DFT results

With DFT-r2SCAN, we obtain for rhombohedral TlSnAs₂ (R3̄m) a density ρ of 8.01 g/cm3, a decomposition energy ΔEd (compound minus competing phases) of 94 meV per atom, an atomisation energy per atom of 2.75 eV/atom and a DOS at EF of 0.41 per eV per atom.

Calculations on Pt2HfO6 (P-31m) with Boltzmann equation in r2SCAN yield an off-diagonal fraction κOD/κL at 300 K (BTE, r2SCAN) of 0.58 %, a κL,max/κL,min at 300 K (r2SCAN, BTE) of 1.52, a r2SCAN BTE phonon thermal conductivity κph in the direction of poorest heat conduction at 300 K of 23.17 W/(m·K), a ⟨Γ/ω⟩ (phonon BTE, r2SCAN, 300 K) of 0.56 % and a r2SCAN BTE lattice thermal conductivity at 300 K, averaged over x, y and z of 31.22 W/(m·K).

Calculations on rhombohedral BaLaO₂ (R3̄m) with DFT-r2SCAN yield a formation energy per atom of -2.94 eV/atom.

With DFT-HSE06, we obtain for HgAl2SiAs4 (I-42m) a calculated smallest valence-to-conduction band separation at the same k-point of 1.83 eV, a calculated SOC-corrected band gap of 1.71 eV, a density ρ of 5.17 g/cm3 and a decomposition energy ΔEd (compound minus competing phases) of 12 meV per atom.

With r2SCAN+rVV10, we obtain for trigonal HgAsP₃ (P3m1) a density ρ of 5.25 g/cm3, a decomposition energy ΔEd (compound minus competing phases) of 66 meV per atom and an atomisation energy per atom of 2.82 eV/atom.

With r2SCAN+U, we obtain for hexagonal CuRhO₂ (P6₃/mmc) (temperature: 500) a largest principal value of the r2SCAN+U BTE lattice thermal conductivity tensor at 500 K of 40.04 W/(m·K), an orientation-averaged κph at 500 K with all elements monoisotopic (Boltzmann transport, r2SCAN with a Hubbard U correction) of 40.13 W/(m·K), a four-phonon contribution to the total scattering rate of heat-carrying phonons at 500 K (BTE, r2SCAN+U) of 21.8 %, a mean free path at which the normalized cumulative κph reaches 0.5 at 500 K in r²SCAN+U BTE calculations of 44.4 nm, a κL along a at 500 K (BTE, r2SCAN+U) of 39.33 W/(m·K) and a b-axis κL at 500 K from the phonon BTE with r2SCAN+U of 39.33 W/(m·K).

With r2SCAN+rVV10, we obtain for Mn7Sb2S10 (C2/m) a B0 of 53 GPa.

When Cu2S (chalcocite, P21/c) is measured, the formation enthalpy is -79.5 kJ/mol, or -0.275 eV/atom (298.15 K). Calculations on hexagonal Cu₂S (P6₃/mcm) with DFT-HSE06 yield a formation energy per atom of -0.31 eV/atom.

Calculations on orthorhombic YIrS₃ (Pnma) with DFT-r2SCAN yield a density ρ of 6.77 g/cm3 and an atomisation energy per atom of 5.36 eV/atom.

With DFT-r2SCAN, we obtain for Bi2TeF4 (R-3m) a volume of 16.9 Å3/atom.

With DFT-PBEsol, we obtain for RuZn5 (I4/m) a formation energy per atom of -0.11 eV/atom.

With PBEsol with the coupling to phonons, we obtain for monoclinic CoNi₄Zn₂Si₈ (C2/m) a Sommerfeld constant γ of 15.48 mJ/(mol K²).